Compound  Symmetry  System  Method  Remark  Result
AgBiW2O8  P-1  -  HSE06 hybrid DFT  -  calculated smallest direct gap 3.079 eV; hole mass (harmonic mean over directions) 1.711 m_e; shear modulus (Hill average) 41.46 GPa; Young's modulus (Hill average) 107.8 GPa; Poisson's ratio (Hill average) 0.300; longitudinal speed of sound in a polycrystal 4.215 km/s
InGaP2  P3m1, trigonal  0.5 GPa  DFT (PBEsol)  -  volume 22.5 Å³ per atom
La2AlGa  Amm2, orthorhombic  -  DFT-LDA  -  calculated band gap 0.00 eV
Nb2Al  I4/mcm, tetragonal  -  DFT-LDA  -  density of states within about 0.2 eV of the Fermi level 0.683 states/eV per atom
Ga4BAs5  I-4m2  -  r2SCAN meta-GGA  without LO-TO splitting  highest zone-center phonon frequency 576 cm⁻¹
AuRhO2  R-3m  on the lattice of AuCoO2  M05  -  calculated band gap 2.55 eV
Ag2S3  Fdd2  -  r2SCAN meta-GGA  -  volume 23.6 Å³ per atom
ZrTiSi2  Amm2, orthorhombic  -  DFT (PBEsol)  -  lowest optical phonon at the zone centre (negative if imaginary) 176.3 cm⁻¹; electron-phonon coupling constant λ 0.147; electrons' mean free path at 300 K 17.21 nm
RhNiHg2  P4/mmm, tetragonal  keeping the RhNiZn2 lattice  DFT (PBEsol)  -  density of states within about 0.2 eV of the Fermi level 0.274 states/eV per atom; mean Fermi velocity 6.611 10⁵ m/s; largest spin moment on one atom 0.000 μB
W4AlGe  I422, tetragonal  -  HSE06 hybrid DFT  -  calculated band gap 0.00 eV
Mg2Pt5Cu  I4/mmm, tetragonal  -  DFT (PBEsol)  -  volume 14.6 Å³ per atom
MoMnFeAl  P4mm, tetragonal  (100) in-plane biaxial strain of +2.4%  LAK  -  volume 13.4 Å³ per atom
Ag2HPS4  P1, triclinic  -  DFT (PBEsol)  without LO-TO splitting  highest zone-center phonon frequency 2356 cm⁻¹
Sc2GaAl2N5  R3m, rhombohedral  -  SevenNet-0+D3(BJ) (machine-learned potential)  -  elastic constant C44 124.2 GPa; Poisson's ratio (Hill average) 0.288; longitudinal speed of sound in a polycrystal 8.994 km/s; transverse speed of sound in a polycrystal 4.907 km/s; elastic Debye temperature 766.4 K
W3SSe5  P3m1  -  rVV10  -  lowest optical phonon at the zone centre (negative if imaginary) 14.29 cm⁻¹
Ag3InSb2  I4/mmm  -  TM  -  volume 22.9 Å³ per atom